First-principles data

- TlTaWO6 in Ima2, temperature: 1200: PET-MAD, by classical dynamics at 300 K coefficient of linear thermal expansion (CLTE) at 300 K from MD simulations using a universal machine-learning potential 4.2 ppm/°C
- Rb2TaSbO6 in C2/m, temperature: 1200: PET-MAD, by classical dynamics at 300 K coefficient of linear thermal expansion (CLTE) at 300 K from MD simulations using a universal machine-learning potential 11.4 ppm/°C
- ordered Ga0.5Al0.5PO4 in C2, temperature: 800: PET-MAD, by classical dynamics at 300 K coefficient of linear thermal expansion (CLTE) at 300 K from MD simulations using a universal machine-learning potential 26.4 ppm/°C
- MgVO2 in R-3m, temperature: 1600: PET-OMat, by classical dynamics at 300 K coefficient of linear thermal expansion (CLTE) at 300 K from MD simulations using a universal machine-learning potential 15.7 ppm/°C
- LuScPt2In in P42/mnm, temperature: 1200: PET-MAD, by classical dynamics at 300 K coefficient of linear thermal expansion (CLTE) at 300 K from MD simulations using a universal machine-learning potential 13.3 ppm/°C
- Nb3B4 in Immm, temperature: 1600: PET-MAD, by classical dynamics at 300 K coefficient of linear thermal expansion (CLTE) at 300 K from MD simulations using a universal machine-learning potential 6.6 ppm/°C
- TlWSbO6 in Ima2, temperature: 1200: PET-MAD, by classical dynamics at 300 K coefficient of linear thermal expansion (CLTE) at 300 K from MD simulations using a universal machine-learning potential 4.4 ppm/°C
- magnesium metaborate in I-4, temperature: 1200: PET-MAD, by classical dynamics at 300 K coefficient of linear thermal expansion (CLTE) at 300 K from MD simulations using a universal machine-learning potential 8.2 ppm/°C
- layered alpha-lithium aluminum oxide, temperature: 3200: PET-MAD, by classical dynamics at 300 K coefficient of linear thermal expansion (CLTE) at 300 K from MD simulations using a universal machine-learning potential 17.9 ppm/°C
- tetragonal Pr2MoO6 in I41/acd, temperature: 1600: PET-OMat, by classical dynamics at 300 K coefficient of linear thermal expansion (CLTE) at 300 K from MD simulations using a universal machine-learning potential 13.6 ppm/°C
- aluminium phosphate in I-4, temperature: 1200: PET-MAD, by classical dynamics at 300 K coefficient of linear thermal expansion (CLTE) at 300 K from MD simulations using a universal machine-learning potential 11.6 ppm/°C
- TlNbWO6 in Ima2, temperature: 1200: PET-MAD, by classical dynamics at 300 K coefficient of linear thermal expansion (CLTE) at 300 K from MD simulations using a universal machine-learning potential 2.3 ppm/°C